Relaxed structures from a DFT study of Si in place of Hf at the 180° domain wall on (010) in polar orthorhombic (Pca21) HfO2

They can include metastable forms and reference structures, such as a clean host or a free molecule. Learned potentials proposed many of the starting structures, and made any amorphous part.

The defect with the wall at one place (Hf55O112Si), relaxed in r2SCAN+rVV10:
168
Lattice="5.1112 5.1266 0 -5.1112 5.1266 0 0.0002 0.0001 34.3494" pbc="T T T"
O -1.245 1.354 0.227
O -3.8 6.356 0.224
O 1.311 6.357 0.225
O -1.245 6.481 0.226
Hf 0.075 2.748 1.11
Hf -2.481 4.959 1.108
Hf 2.631 4.96 1.109
Hf 0.075 7.876 1.11
O -3.138 3.209 2.042
O 1.974 3.209 2.042
O -0.584 4.497 2.042
O -0.584 9.624 2.042
O -0.58 1.934 2.837
O -3.138 5.769 2.836
O 1.974 5.769 2.836
O -0.58 7.061 2.837
Hf 0.064 0.182 3.764
Hf 0.064 5.308 3.764
Hf -2.492 7.52 3.763
Hf 2.619 7.52 3.763
O -1.224 3.805 4.67
O -3.78 3.893 4.671
O 1.331 3.893 4.671
O -1.224 8.932 4.67
O -1.223 1.238 5.133
O -1.223 6.365 5.132
O -3.778 6.46 5.133
O 1.333 6.46 5.133
Hf 0.05 2.739 6.032
Hf -2.505 4.956 6.032
Hf 2.606 4.956 6.032
Hf 0.05 7.866 6.032
O -3.166 3.208 6.968
O 1.945 3.208 6.968
O -0.612 4.486 6.968
O -0.612 9.612 6.968
O -0.627 1.93 7.76
O -3.184 5.761 7.76
O 1.927 5.761 7.76
O -0.627 7.056 7.76
Hf 0.017 0.179 8.687
Hf 0.017 5.305 8.687
Hf -2.539 7.509 8.686
Hf 2.573 7.509 8.686
O 1.243 3.779 9.574
O -1.312 3.906 9.575
O 3.799 3.906 9.576
O 1.243 8.906 9.575
O 1.273 1.344 10.058
O -1.283 6.341 10.057
O 3.828 6.341 10.057
O 1.273 6.471 10.058
Hf -0.058 2.739 10.936
Hf -2.614 4.944 10.935
Hf 2.497 4.943 10.934
Hf -0.058 7.865 10.936
O -1.967 3.195 11.873
O 3.144 3.196 11.876
O 0.588 4.486 11.873
O 0.591 9.611 11.875
O 0.564 1.915 12.663
O -1.992 5.762 12.663
O 3.12 5.763 12.662
O 0.562 7.042 12.663
Hf -0.102 0.167 13.589
Hf -0.101 5.291 13.59
Hf -2.656 7.511 13.59
Hf 2.454 7.51 13.588
O 1.173 3.785 14.503
O -1.383 3.884 14.505
O 3.731 3.89 14.507
O 1.171 8.913 14.51
O 1.171 1.218 14.959
O -1.384 6.449 14.959
O 1.171 6.351 14.958
O 3.726 6.452 14.958
Hf -0.111 2.725 15.865
Hf -2.665 4.939 15.858
Hf 2.442 4.949 15.865
Hf -0.112 7.852 15.862
O -1.991 3.209 16.83
O 3.108 3.208 16.812
O 0.554 4.466 16.808
O 0.58 9.572 16.846
O 0.552 1.883 17.568
O -2.013 5.768 17.57
O 3.095 5.784 17.575
O 0.536 7.032 17.578
Hf -0.14 0.161 18.523
Hf -0.149 5.278 18.511
Hf -2.69 7.496 18.506
Hf 2.397 7.525 18.532
O 1.118 3.754 19.399
O -1.428 3.896 19.448
O 3.687 3.879 19.399
O 1.112 8.909 19.546
O 1.126 1.208 19.905
O 1.117 6.326 19.863
O -1.423 6.444 19.883
O 3.682 6.45 19.867
Hf 2.385 4.907 20.705
Hf -0.149 2.699 20.818
Hf -2.692 4.976 20.828
Hf -0.175 7.848 20.85
O -2.043 3.209 21.693
O 2.992 3.153 21.663
O 0.546 4.406 21.711
O 0.323 9.628 21.914
O 3.095 5.727 22.427
O -1.912 5.763 22.482
O 0.662 7.033 22.461
O 0.359 1.714 22.582
Si 4.603 5.386 23.104
Hf 0.061 5.316 23.438
Hf -2.543 7.468 23.472
Hf 2.572 7.575 23.454
O 3.992 4.008 24.113
O 1.363 3.833 24.25
O -1.187 3.893 24.288
O -3.703 3.773 24.372
O -1.108 1.232 24.569
O -1.16 6.494 24.73
O 1.382 6.366 24.763
O -3.664 6.491 24.903
Hf 0.088 2.725 25.63
Hf -2.517 4.973 25.621
Hf 2.666 4.965 25.622
Hf 0.105 7.927 25.623
O -1.803 8.359 26.516
O -1.809 3.189 26.562
O -4.365 4.502 26.624
O 0.773 4.47 26.571
O -1.827 5.791 27.342
O 3.311 5.801 27.313
O 0.738 7.051 27.324
O 0.698 1.953 27.396
Hf 0.061 0.198 28.309
Hf 0.056 5.311 28.26
Hf -2.503 7.534 28.261
Hf 2.612 7.537 28.276
O -3.777 3.806 29.202
O 1.334 3.813 29.194
O -1.223 3.91 29.188
O 3.879 3.906 29.175
O 1.323 6.37 29.636
O -1.23 6.472 29.64
O -1.237 1.341 29.654
O -3.77 6.385 29.663
Hf 0.043 2.756 30.547
Hf -2.507 4.965 30.549
Hf 2.592 4.964 30.547
Hf 0.039 7.874 30.546
O -1.865 3.216 31.488
O -4.428 4.504 31.482
O 0.687 4.502 31.487
O -1.867 8.342 31.484
O 0.68 1.942 32.28
O -1.869 5.778 32.279
O 3.236 5.774 32.281
O 0.686 7.064 32.274
Hf 0.024 0.188 33.199
Hf 0.026 5.316 33.205
Hf -2.531 7.526 33.2
Hf 2.582 7.525 33.201
O -1.212 3.796 34.096
O -3.769 3.916 34.094
O 1.343 3.916 34.097
O -1.213 8.922 34.095

The defect with the wall at one place (Hf55O112Si), relaxed in r2SCAN+rVV10:
168
Lattice="5.1112 5.1266 0 -5.1112 5.1266 0 0.0002 0.0001 34.3494" pbc="T T T"
O -1.213 1.343 0.254
O -3.768 6.34 0.253
O 1.343 6.341 0.253
O -1.213 6.47 0.254
Hf 0.118 2.738 1.132
Hf -2.437 4.942 1.131
Hf 2.674 4.943 1.131
Hf 0.119 7.865 1.132
O -3.084 3.195 2.072
O 2.027 3.194 2.07
O -0.529 4.485 2.07
O -0.531 9.61 2.072
O -0.504 1.915 2.859
O -3.06 5.763 2.858
O 2.052 5.761 2.86
O -0.502 7.041 2.86
Hf 0.162 0.166 3.785
Hf 0.161 5.29 3.786
Hf -2.394 7.509 3.784
Hf 2.716 7.51 3.787
O -1.113 3.785 4.699
O -3.671 3.889 4.704
O 1.443 3.883 4.702
O -1.111 8.912 4.706
O -1.111 1.218 5.156
O -1.111 6.35 5.154
O 1.444 6.448 5.156
O -3.666 6.451 5.154
Hf 0.171 2.724 6.061
Hf -2.382 4.948 6.061
Hf 2.725 4.938 6.055
Hf 0.172 7.851 6.058
O -3.048 3.207 7.008
O 2.052 3.208 7.026
O -0.494 4.465 7.004
O -0.519 9.571 7.042
O -0.492 1.882 7.765
O -3.035 5.783 7.771
O 2.073 5.767 7.767
O -0.476 7.031 7.774
Hf -2.361 2.369 8.702
Hf -4.911 5.286 8.719
Hf 0.209 5.277 8.707
Hf -2.337 7.524 8.728
O -1.058 3.753 9.595
O -3.627 3.878 9.596
O 1.487 3.894 9.644
O -1.052 8.908 9.742
O -1.066 1.207 10.102
O -1.058 6.325 10.059
O -3.622 6.448 10.064
O 1.482 6.442 10.079
Hf -2.325 4.906 10.901
Hf 0.209 2.698 11.014
Hf 2.751 4.976 11.023
Hf 0.235 7.848 11.046
O -2.931 3.151 11.859
O 2.104 3.207 11.888
O -0.485 4.405 11.907
O -0.262 9.627 12.11
O -3.033 5.725 12.625
O 1.973 5.761 12.679
O -0.601 7.032 12.658
O -0.295 1.714 12.778
Si -4.542 5.385 13.3
Hf -0.001 5.314 13.634
Hf -2.512 7.574 13.65
Hf 2.601 7.467 13.668
O -3.932 4.006 14.309
O -1.303 3.831 14.445
O 1.247 3.891 14.483
O -1.348 8.898 14.568
O 1.169 1.23 14.765
O 1.22 6.492 14.926
O -1.322 6.365 14.959
O 3.725 6.489 15.098
Hf -0.028 2.723 15.825
Hf -2.606 4.963 15.818
Hf 2.577 4.972 15.816
Hf -0.045 7.926 15.818
O 1.862 8.358 16.712
O 1.869 3.188 16.757
O -0.713 4.468 16.767
O 4.424 4.501 16.82
O -3.251 5.799 17.509
O 1.887 5.79 17.538
O -0.678 7.05 17.52
O -0.638 1.952 17.591
Hf -0.001 0.196 18.504
Hf 0.004 5.31 18.455
Hf -2.552 7.536 18.471
Hf 2.563 7.532 18.457
O -1.274 3.812 19.39
O -3.819 3.905 19.371
O 1.283 3.909 19.384
O -1.274 8.931 19.398
O 1.297 1.34 19.849
O -1.263 6.369 19.832
O 1.29 6.471 19.836
O 3.83 6.384 19.858
Hf 0.017 2.755 20.742
Hf -2.532 4.962 20.743
Hf 2.567 4.964 20.744
Hf 0.021 7.873 20.742
O -3.184 3.214 21.68
O 1.925 3.215 21.684
O -0.627 4.501 21.683
O 4.488 4.503 21.678
O -0.62 1.94 22.476
O -3.175 5.773 22.477
O 1.93 5.777 22.475
O -0.626 7.063 22.47
Hf 0.036 0.187 23.395
Hf 0.035 5.314 23.4
Hf -2.522 7.524 23.397
Hf 2.592 7.525 23.396
O 1.272 3.795 24.292
O -1.282 3.915 24.293
O 3.829 3.915 24.29
O 1.273 8.921 24.291
O 1.305 1.353 24.772
O -1.25 6.356 24.771
O 3.86 6.355 24.77
O 1.306 6.48 24.771
Hf -0.015 2.748 25.655
Hf -2.57 4.959 25.654
Hf 2.542 4.958 25.653
Hf -0.014 7.875 25.655
O -1.913 3.208 26.588
O 3.199 3.208 26.587
O -4.467 4.496 26.588
O 0.644 4.496 26.588
O 0.641 1.933 27.383
O -1.913 5.769 27.382
O 3.198 5.768 27.382
O 0.641 7.06 27.382
Hf -0.004 0.181 28.309
Hf -0.004 5.307 28.309
Hf -2.559 7.519 28.308
Hf 2.552 7.519 28.308
O 1.284 3.805 29.216
O -1.271 3.892 29.216
O 3.841 3.892 29.216
O 1.284 8.931 29.216
O -1.273 1.332 29.678
O -3.828 6.364 29.678
O 1.283 6.364 29.678
O -1.273 6.459 29.678
Hf 0.01 2.739 30.578
Hf -2.546 4.955 30.577
Hf 2.565 4.955 30.577
Hf 0.01 7.865 30.578
O -1.884 3.207 31.514
O -4.438 4.484 31.514
O 0.673 4.485 31.514
O -1.884 8.334 31.514
O 0.688 1.929 32.306
O -1.867 5.76 32.306
O 3.245 5.76 32.306
O 0.688 7.056 32.306
Hf 0.043 0.178 33.233
Hf 0.043 5.305 33.233
Hf -2.512 7.509 33.231
Hf 2.599 7.508 33.231
O -1.183 3.779 34.12
O -3.739 3.905 34.122
O 1.372 3.905 34.121
O -1.182 8.905 34.12

The defect with the wall at one place (Hf55O112Si), relaxed in r2SCAN+rVV10:
168
Lattice="5.1112 5.1266 0 -5.1112 5.1266 0 0.0002 0.0001 34.3494" pbc="T T T"
O -1.287 1.346 0.241
O -3.842 6.349 0.24
O 1.27 6.348 0.24
O -1.287 6.473 0.241
Hf 0.033 2.741 1.125
Hf -2.522 4.951 1.124
Hf 2.589 4.952 1.123
Hf 0.033 7.867 1.125
O -3.179 3.201 2.057
O 1.932 3.201 2.057
O -0.625 4.489 2.058
O -0.625 9.615 2.057
O -0.622 1.926 2.852
O -3.179 5.761 2.851
O 1.932 5.761 2.851
O -0.622 7.053 2.852
Hf 0.022 0.173 3.779
Hf 0.022 5.3 3.779
Hf -2.533 7.512 3.778
Hf 2.578 7.512 3.778
O -1.266 3.798 4.686
O -3.822 3.885 4.686
O 1.289 3.885 4.686
O -1.266 8.924 4.685
O 1.292 1.325 5.148
O -1.265 6.357 5.148
O 3.847 6.357 5.147
O 1.292 6.452 5.148
Hf 0.009 2.732 6.047
Hf -2.547 4.949 6.047
Hf 2.565 4.948 6.047
Hf 0.008 7.858 6.048
O 1.904 3.199 6.983
O -0.654 4.478 6.984
O 4.457 4.478 6.983
O 1.902 8.327 6.984
O -0.671 1.922 7.774
O -3.226 5.753 7.776
O 1.885 5.752 7.776
O -0.668 7.049 7.777
Hf -0.025 0.173 8.701
Hf -0.024 5.296 8.703
Hf -2.58 7.502 8.703
Hf 2.53 7.501 8.7
O 1.201 3.77 9.587
O -1.354 3.895 9.59
O 3.759 3.902 9.592
O 1.2 8.9 9.593
O 1.231 1.333 10.074
O -1.324 6.332 10.073
O 3.787 6.335 10.072
O 1.231 6.465 10.072
Hf -2.654 4.931 10.946
Hf -0.099 2.73 10.953
Hf 2.454 4.941 10.953
Hf -0.101 7.857 10.95
O -2.005 3.188 11.898
O 3.096 3.186 11.879
O 0.542 4.485 11.876
O 0.564 9.591 11.912
O 0.53 1.897 12.674
O -2.035 5.75 12.676
O 3.073 5.766 12.68
O 0.515 7.048 12.683
Hf -0.139 0.162 13.61
Hf -0.148 5.28 13.598
Hf -2.689 7.492 13.592
Hf 2.398 7.52 13.619
O 1.123 3.759 14.479
O -1.423 3.888 14.528
O 3.692 3.871 14.479
O 1.116 8.913 14.626
O 1.132 1.211 14.994
O 1.123 6.328 14.953
O -1.417 6.439 14.971
O 3.687 6.444 14.957
Hf 2.39 4.905 15.787
Hf -0.145 2.699 15.901
Hf -2.686 4.975 15.909
Hf -0.17 7.849 15.933
O 2.994 3.15 16.745
O -2.043 3.205 16.773
O 0.547 4.406 16.793
O 0.322 9.629 16.996
O 3.091 5.723 17.514
O 0.66 7.034 17.547
O -1.913 5.76 17.568
O 0.353 1.715 17.665
Si 4.602 5.385 18.186
Hf 0.065 5.314 18.521
Hf 2.575 7.574 18.537
Hf -2.537 7.466 18.555
O -1.116 9.132 19.196
O 1.366 3.831 19.332
O -1.184 3.89 19.37
O -3.7 3.771 19.456
O -1.106 1.23 19.653
O 1.385 6.364 19.846
O -1.157 6.492 19.813
O -3.661 6.489 19.983
Hf 0.091 2.722 20.712
Hf -2.514 4.971 20.703
Hf 2.668 4.963 20.705
Hf 0.108 7.925 20.705
O -1.803 3.189 21.646
O -1.798 8.359 21.601
O -4.359 4.499 21.709
O 0.778 4.467 21.655
O -1.824 5.79 22.424
O 3.314 5.8 22.395
O 0.741 7.048 22.406
O 0.701 1.95 22.477
Hf 0.057 5.309 23.342
Hf -2.502 7.533 23.344
Hf 0.062 0.195 23.391
Hf 2.613 7.536 23.358
O -3.777 3.801 24.291
O 1.334 3.808 24.282
O -1.223 3.911 24.276
O 3.879 3.908 24.263
O -1.236 1.345 24.734
O -3.769 6.378 24.742
O 1.324 6.363 24.716
O -1.229 6.476 24.72
Hf 0.048 2.752 25.633
Hf -2.503 4.966 25.635
Hf 2.596 4.964 25.633
Hf 0.043 7.87 25.633
O -1.836 3.232 26.594
O -4.4 4.485 26.588
O 0.715 4.483 26.593
O -1.839 8.357 26.589
O 0.699 1.919 27.347
O -1.851 5.797 27.345
O 3.254 5.793 27.347
O 0.705 7.042 27.341
Hf 0.016 0.18 28.287
Hf 0.017 5.308 28.292
Hf -2.54 7.53 28.288
Hf 2.574 7.529 28.289
O 1.289 3.802 29.206
O -1.266 3.908 29.207
O 3.844 3.906 29.206
O 1.288 8.928 29.204
O -1.272 1.338 29.66
O -3.826 6.369 29.659
O 1.284 6.37 29.659
O -1.272 6.466 29.659
Hf -0.001 2.745 30.563
Hf -2.557 4.96 30.561
Hf 2.555 4.96 30.562
Hf -0.001 7.873 30.563
O -1.91 3.209 31.501
O -4.464 4.495 31.501
O 0.647 4.494 31.501
O -1.91 8.336 31.501
O 0.642 1.931 32.293
O -1.912 5.769 32.292
O 3.199 5.769 32.293
O 0.642 7.058 32.293
Hf -0.016 0.18 33.217
Hf -0.016 5.307 33.216
Hf -2.572 7.518 33.215
Hf 2.539 7.518 33.215
O -1.254 3.788 34.11
O -3.81 3.908 34.111
O 1.301 3.908 34.111
O -1.254 8.914 34.11

The defect with the wall at one place (Hf55O112Si), relaxed in r2SCAN+rVV10:
168
Lattice="5.1112 5.1266 0 -5.1112 5.1266 0 0.0002 0.0001 34.3494" pbc="T T T"
O -1.286 1.345 0.241
O -3.841 6.348 0.239
O 1.27 6.348 0.239
O -1.286 6.472 0.24
Hf 0.033 2.74 1.125
Hf -2.522 4.951 1.124
Hf 2.589 4.951 1.124
Hf 0.033 7.867 1.125
O -3.182 3.202 2.058
O 1.929 3.202 2.059
O -0.627 4.487 2.059
O -0.627 9.614 2.059
O -0.623 1.925 2.851
O -3.18 5.762 2.85
O 1.931 5.762 2.85
O -0.624 7.051 2.851
Hf 0.023 0.172 3.779
Hf 0.023 5.299 3.779
Hf -2.532 7.512 3.778
Hf 2.579 7.512 3.778
O -1.264 3.794 4.692
O -3.82 3.888 4.691
O 1.291 3.888 4.691
O -1.265 8.92 4.691
O 1.292 1.33 5.145
O -1.265 6.351 5.145
O 3.847 6.351 5.145
O 1.292 6.457 5.145
Hf 0.006 2.728 6.052
Hf -2.55 4.951 6.051
Hf 2.561 4.95 6.051
Hf 0.005 7.855 6.052
O 1.878 3.215 7.005
O -0.681 4.46 7.007
O 4.433 4.462 7.004
O 1.876 8.342 7.005
O -0.686 1.902 7.761
O -3.244 5.771 7.761
O 1.867 5.771 7.76
O -0.686 7.03 7.761
Hf -0.018 0.164 8.708
Hf -0.019 5.291 8.708
Hf -2.575 7.509 8.708
Hf 2.537 7.506 8.705
O -1.307 3.783 9.622
O -3.856 3.882 9.625
O 1.25 3.886 9.62
O -1.303 8.913 9.616
O 1.255 1.318 10.077
O -1.304 6.346 10.071
O 3.809 6.348 10.072
O 1.255 6.452 10.078
Hf -0.028 2.722 10.981
Hf -2.585 4.94 10.978
Hf 2.527 4.946 10.984
Hf -0.033 7.853 10.977
O 1.874 3.188 11.906
O -0.696 4.469 11.91
O 4.424 4.478 11.906
O 1.837 8.337 11.95
O -0.716 1.919 12.706
O -3.269 5.741 12.715
O 1.853 5.754 12.71
O -0.721 7.036 12.692
Hf -0.061 0.167 13.627
Hf -0.07 5.296 13.626
Hf -2.617 7.486 13.627
Hf 2.484 7.517 13.66
O 1.149 3.746 14.479
O -1.391 3.904 14.528
O 3.721 3.889 14.48
O 1.147 8.92 14.629
O 1.192 1.324 15.027
O -1.357 6.331 15.001
O 3.747 6.323 14.985
O 1.178 6.459 14.986
Hf 2.402 4.899 15.787
Hf -0.137 2.708 15.906
Hf -2.678 4.977 15.919
Hf -0.149 7.862 15.939
O 2.999 3.137 16.732
O -2.058 3.184 16.754
O 0.54 4.427 16.778
O 0.325 9.644 16.995
O 3.069 5.707 17.534
O -1.934 5.744 17.596
O 0.634 7.05 17.575
O 0.323 1.727 17.675
Si 4.595 5.389 18.189
Hf 0.068 5.314 18.527
Hf 2.577 7.573 18.537
Hf -2.521 7.469 18.561
O -1.111 9.127 19.196
O 1.371 3.83 19.327
O -1.18 3.885 19.367
O -3.694 3.771 19.457
O -1.106 1.224 19.661
O -1.149 6.487 19.823
O 1.391 6.365 19.851
O -3.654 6.492 19.979
Hf 0.095 2.72 20.709
Hf -2.51 4.971 20.702
Hf 2.671 4.961 20.708
Hf 0.116 7.925 20.707
O -1.8 3.188 21.646
O -1.795 8.356 21.6
O -4.357 4.501 21.708
O 0.778 4.466 21.652
O -1.823 5.788 22.425
O 3.315 5.798 22.397
O 0.743 7.048 22.408
O 0.704 1.949 22.475
Hf 0.059 5.308 23.342
Hf -2.499 7.531 23.344
Hf 0.065 0.195 23.392
Hf 2.616 7.536 23.359
O -3.774 3.8 24.29
O 1.336 3.807 24.281
O -1.22 3.91 24.276
O 3.882 3.907 24.263
O -1.233 1.345 24.734
O -3.767 6.378 24.742
O 1.326 6.363 24.716
O -1.226 6.475 24.72
Hf 0.05 2.752 25.633
Hf -2.501 4.965 25.635
Hf 2.598 4.964 25.633
Hf 0.045 7.869 25.632
O -1.834 3.231 26.594
O -4.398 4.485 26.587
O 0.717 4.483 26.593
O -1.837 8.356 26.589
O 0.7 1.918 27.347
O -1.849 5.797 27.345
O 3.255 5.793 27.347
O 0.706 7.041 27.341
Hf 0.017 0.18 28.287
Hf 0.019 5.307 28.292
Hf -2.538 7.53 28.288
Hf 2.576 7.529 28.289
O 1.29 3.801 29.206
O -1.265 3.907 29.207
O 3.846 3.906 29.206
O 1.29 8.927 29.204
O -1.27 1.338 29.66
O -3.825 6.369 29.658
O 1.286 6.369 29.659
O -1.27 6.465 29.659
Hf 0.001 2.744 30.563
Hf -2.556 4.959 30.561
Hf 2.556 4.959 30.562
Hf 0 7.872 30.563
O -1.909 3.208 31.5
O -4.463 4.494 31.5
O 0.648 4.494 31.501
O -1.909 8.335 31.5
O 0.643 1.931 32.292
O -1.911 5.769 32.292
O 3.2 5.769 32.292
O 0.643 7.057 32.292
Hf -0.016 0.18 33.217
Hf -0.016 5.306 33.216
Hf -2.571 7.517 33.215
Hf 2.54 7.517 33.215
O -1.253 3.787 34.11
O -3.81 3.907 34.111
O 1.302 3.908 34.111
O -1.253 8.914 34.11

The defect with the wall at one place (Hf55O112Si), relaxed in r2SCAN+rVV10:
168
Lattice="5.1112 5.1266 0 -5.1112 5.1266 0 0.0002 0.0001 34.3494" pbc="T T T"
O -1.252 1.349 0.24
O -3.807 6.347 0.239
O 1.305 6.347 0.239
O -1.252 6.476 0.24
Hf 0.079 2.744 1.118
Hf -2.476 4.949 1.117
Hf 2.635 4.949 1.117
Hf 0.079 7.871 1.118
O -3.123 3.2 2.055
O 1.988 3.2 2.055
O -0.569 4.49 2.055
O -0.569 9.617 2.055
O -0.544 1.92 2.845
O -3.101 5.767 2.844
O 2.01 5.767 2.844
O -0.544 7.047 2.845
Hf 0.119 0.17 3.771
Hf 0.119 5.297 3.771
Hf -2.437 7.515 3.77
Hf 2.674 7.514 3.77
O -1.156 3.791 4.685
O -3.712 3.891 4.686
O 1.399 3.891 4.686
O -1.156 8.917 4.686
O -1.155 1.226 5.139
O -1.155 6.353 5.139
O -3.71 6.454 5.139
O 1.402 6.454 5.139
Hf 0.127 2.73 6.043
Hf -2.428 4.948 6.042
Hf 2.683 4.948 6.042
Hf 0.127 7.857 6.043
O -3.099 3.213 7.002
O 2.012 3.212 7
O -0.544 4.464 6.999
O -0.546 9.589 7.002
O -0.529 1.897 7.752
O -3.085 5.776 7.752
O 2.026 5.775 7.753
O -0.528 7.023 7.753
Hf 0.157 0.16 8.697
Hf 0.156 5.285 8.698
Hf -2.398 7.51 8.695
Hf 2.712 7.511 8.698
O -1.115 3.777 9.615
O -3.673 3.892 9.62
O 1.441 3.887 9.618
O -1.113 8.904 9.622
O -1.112 1.212 10.064
O -1.112 6.345 10.063
O 1.443 6.449 10.064
O -3.667 6.452 10.063
Hf 0.168 2.721 10.974
Hf -2.385 4.946 10.975
Hf 2.723 4.937 10.969
Hf 0.17 7.847 10.973
O -3.052 3.204 11.921
O 2.046 3.207 11.94
O -0.499 4.462 11.918
O -0.523 9.569 11.953
O -0.499 1.88 12.675
O -3.043 5.78 12.682
O 2.065 5.766 12.677
O -0.485 7.027 12.688
Hf -4.919 5.284 13.63
Hf 0.202 5.273 13.621
Hf -2.348 7.521 13.64
Hf 2.744 7.493 13.617
O -1.063 3.752 14.511
O -3.636 3.874 14.504
O 1.481 3.893 14.558
O -1.062 8.904 14.645
O -1.076 1.204 15.008
O -1.066 6.322 14.977
O -3.633 6.446 14.973
O 1.475 6.434 14.991
Hf -2.336 4.906 15.818
Hf 0.199 2.695 15.927
Hf 2.748 4.971 15.938
Hf 0.227 7.842 15.947
O -2.919 3.129 16.742
O 2.107 3.193 16.791
O -0.488 4.406 16.831
O -0.261 9.624 16.985
O -3.065 5.716 17.533
O 1.955 5.743 17.605
O -0.597 7.026 17.578
O -0.338 1.705 17.678
Si -4.577 5.364 18.215
Hf 0.014 5.317 18.555
Hf 2.613 7.472 18.555
Hf -2.496 7.57 18.551
O 1.158 9.038 19.17
O 1.216 3.755 19.383
O -1.342 3.925 19.359
O 3.736 3.921 19.402
O 1.148 1.209 19.652
O 1.22 6.548 19.841
O -1.329 6.367 19.885
O 3.714 6.429 19.96
Hf -0.093 2.691 20.695
Hf -2.637 4.964 20.742
Hf 2.495 4.974 20.728
Hf -0.089 7.975 20.677
O 0.551 4.5 21.624
O 0.615 9.632 21.649
O -1.994 3.235 21.652
O 3.162 3.237 21.687
O 0.625 1.911 22.389
O -1.989 5.784 22.448
O 0.56 7.08 22.424
O 3.127 5.773 22.477
Hf -0.071 5.325 23.338
Hf -0.074 0.193 23.379
Hf -2.616 7.536 23.383
Hf 2.464 7.531 23.366
O 1.211 3.813 24.269
O -1.344 3.91 24.272
O 3.775 3.913 24.295
O 1.207 8.946 24.282
O 1.207 1.248 24.728
O -1.337 1.356 24.736
O 1.211 6.375 24.731
O -1.343 6.477 24.737
Hf -0.06 2.758 25.638
Hf -2.611 4.972 25.635
Hf 2.495 4.977 25.638
Hf -0.059 7.874 25.644
O -1.932 3.239 26.591
O 3.175 3.237 26.593
O 0.626 4.488 26.591
O 0.628 9.61 26.594
O 0.629 1.926 27.346
O -1.923 5.794 27.347
O 3.187 5.794 27.347
O 0.632 7.051 27.351
Hf -0.037 0.187 28.293
Hf -0.038 5.313 28.296
Hf -2.594 7.529 28.293
Hf 2.519 7.53 28.294
O 1.246 3.807 29.206
O -1.308 3.906 29.206
O 3.803 3.906 29.206
O 1.247 8.934 29.207
O -1.312 1.343 29.66
O -3.867 6.369 29.66
O 1.245 6.369 29.661
O -1.311 6.469 29.661
Hf -0.029 2.745 30.566
Hf -2.585 4.963 30.565
Hf 2.527 4.963 30.564
Hf -0.029 7.872 30.566
O -1.922 3.215 31.501
O 3.189 3.214 31.501
O -4.476 4.492 31.502
O 0.636 4.492 31.502
O 0.652 1.935 32.291
O -1.903 5.768 32.291
O 3.209 5.768 32.291
O 0.651 7.062 32.291
Hf 0.005 0.185 33.22
Hf 0.005 5.311 33.219
Hf -2.551 7.516 33.218
Hf 2.56 7.516 33.218
O -1.221 3.785 34.106
O -3.777 3.912 34.107
O 1.334 3.912 34.107
O -1.221 8.912 34.105
